Calculations on a pair of substitutional silver (replacing copper) and interstitial hydrogen atoms in copper (Fm-3m, #225) (108-site cell, d_pair = 3.12 Å, 3 host neighbors in common, CN(H–Cu) = 6) with RPBE on rescaled r2SCAN geometries (remark: not checked against measurements) yield a binding energy (positive if they attract) of 0.012 eV.